Calculated properties

Formula	Symmetry	System	Theory	Remark	Result
TiNb₂	P6₃/mmc, hexagonal	-	r²SCAN	-	density of states within about 0.4 eV of the Fermi level 1.132 states/eV per atom; highest zone-centre vibration of the computed cell 290.2 cm⁻¹
Ba₂SrCu₆Al₃	C2/m, monoclinic	-	GGA-PBEsol	doubtful: the k-mesh, or the interpolation on it, may be too coarse	density of states within about 0.4 eV of the Fermi level 0.571 states/eV per atom
FeC₂N₂Se₂	C2/m, monoclinic	-	rVV10	not the ground state	density of states within about 0.4 eV of the Fermi level 0.469 states/eV per atom; spin polarisation near the Fermi level -57.82 %; shear modulus (Hill average) 11.86 GPa; Young's modulus (Hill average) 30.59 GPa; highest zone-centre vibration of the computed cell 2047 cm⁻¹; largest spin moment on one atom 3.188 μB
Sr₃Zn	P4/mmm, tetragonal	-	WC	-	density of states within about 0.4 eV of the Fermi level 0.850 states/eV per atom
Cr₄Te₅Se₃	R3, rhombohedral	-	GGA-PBEsol	-	density of states within about 0.4 eV of the Fermi level 0.567 states/eV per atom; spin polarisation near the Fermi level -5.67 %; shear modulus (Hill average) 47.92 GPa; Young's modulus (Hill average) 118.2 GPa; highest zone-centre vibration of the computed cell 268.4 cm⁻¹; largest spin moment on one atom 2.684 μB
B₂In₂PAs₃	Cm, monoclinic	-	DFT-LDA	-	density of states within about 0.4 eV of the Fermi level 0.141 states/eV per atom
Zr₈AgAuIn₂	C2/m, monoclinic	+3% biaxial strain parallel to (001)	OFR2	-	density of states within about 0.4 eV of the Fermi level 0.994 states/eV per atom; mean in-plane stress, positive in tension 1.596 GPa
La₆Sb₂Bi₃As	C2, monoclinic	-	v2-sregTM	-	density of states within about 0.4 eV of the Fermi level 0.177 states/eV per atom
CaFe₂O₃	Immm, orthorhombic	-	r²SCAN	-	density of states within about 0.4 eV of the Fermi level 0.284 states/eV per atom; spin polarisation near the Fermi level -99.99 %; highest zone-centre vibration of the computed cell 511.1 cm⁻¹; largest spin moment on one atom 3.544 μB
TiHf₃SSe₇	P3m1, trigonal	-	DFT-LDA	-	density of states within about 0.4 eV of the Fermi level 0.234 states/eV per atom
ZrRu6P4	P-6m2	-	MS-B86bl	-	density of states within about 0.4 eV of the Fermi level 0.351 states/eV per atom
BaSrCuO₂Se	I4/mmm, tetragonal	(001)-plane biaxial strain: +1.5%, cell clamped out of plane	HSE	-	density of states within about 0.4 eV of the Fermi level 0.264 states/eV per atom; energy relative to the unstrained cell 5.741 meV/atom; mean in-plane stress, positive in tension 3.047 GPa
Hf₂Nb₇	C2/m, monoclinic	-	rev-vdW-DF2	-	density of states within about 0.4 eV of the Fermi level 1.376 states/eV per atom
WMoRuNi	P-1, triclinic	-	BEEF-vdW	-	density of states within about 0.4 eV of the Fermi level 0.690 states/eV per atom
ZnCd₂Ge₃As₆	C2, monoclinic	-	r²SCAN	-	density of states within about 0.4 eV of the Fermi level 0.133 states/eV per atom; highest zone-centre vibration of the computed cell 274.6 cm⁻¹; energy of mixing from ZnGeAs2 and CdGeAs2 in the P-4m2 structure 7.568 meV/atom
Nb3Mo2WRu3Ni3	P-1	-	r²SCAN	-	density of states within about 0.4 eV of the Fermi level 0.740 states/eV per atom; highest zone-centre vibration of the computed cell 258.7 cm⁻¹; energy of mixing from NbMoRuNi and NbWRuNi in the Pmmm structure -1.118 meV/atom
InBiS2	C2/m	at 8 GPa	optB88-vdW	-	density of states within about 0.4 eV of the Fermi level 0.145 states/eV per atom
Ti₂Al₃Ag₃	Pm, monoclinic	-	r²SCAN	doubtful: the cells may differ in a second way, such as a distortion that only some of them made, so their differences needn't come from the stated change	density of states within about 0.4 eV of the Fermi level 0.528 states/eV per atom; highest zone-centre vibration of the computed cell 335.8 cm⁻¹
Co₁₀SiGe	C2/m, monoclinic	-	HSE	-	density of states within about 0.4 eV of the Fermi level 0.205 states/eV per atom; spin polarisation near the Fermi level 24.22 %; largest spin moment on one atom 2.065 μB
PtPbSe	Pca2₁, orthorhombic	at the lattice parameters of PtSnSe	DFT-LDA	-	density of states within about 0.4 eV of the Fermi level 0.192 states/eV per atom
MoCo₃Al₂	P4/mmm, tetragonal	-	r²SCAN	-	density of states within about 0.4 eV of the Fermi level 0.493 states/eV per atom; highest zone-centre vibration of the computed cell 431.8 cm⁻¹
CaGeIn₄Se₈	R3m, rhombohedral	at the lattice parameters of CaGeIn₄S₈	r2SCAN+D3(BJ)	doubtful: a control may not isolate what it is meant to, or may not be quite as described	density of states within about 0.4 eV of the Fermi level 0.136 states/eV per atom
TaNiCo₂Cu₂	Imm2, orthorhombic	-	GGA-PBEsol	-	density of states within about 0.4 eV of the Fermi level 0.946 states/eV per atom; spin polarisation near the Fermi level -28.52 %; shear modulus (Hill average) 97.30 GPa; Young's modulus (Hill average) 254.9 GPa; highest zone-centre vibration of the computed cell 440.9 cm⁻¹; largest spin moment on one atom 0.729 μB
TiTe	Pnma	on the lattice of ZrTe	PBEsol+SOC	-	density of states within about 0.4 eV of the Fermi level 0.868 states/eV per atom